r2SCAN+rVV10 run on Sr2Y3Te6 in C2/m finished: ΔE_f = -1.80 eV per atom
r²SCAN run on KNi2P2 in C2/m finished: ΔE_f = -0.60 eV per atom
r2SCAN+rVV10 run on Cs2Bi2PaTe6 in C2/m finished: ΔE_f = -0.83 eV per atom
r2SCAN+U run on Ba2NiFe10Sn2O22 in P-3m1 finished: ΔE_f = -1.92 eV per atom